Calculated properties

nitrogen substituting for oxygen together with added fluorine near the amorphous HfO2/amorphous In2O3 interface (2.3 Å into the amorphous In2O3 from interface 1) was studied in DFT-HSE06 (remark: one site in one model; includes a wider rearrangement of the stack; not checked against measurements), where its fluorine binding energy with respect to interstitial F 5.8 Å into amorphous In2O3 (positive = bound), Fermi level at the conduction-band minimum of amorphous In2O3 equals 1.81 eV.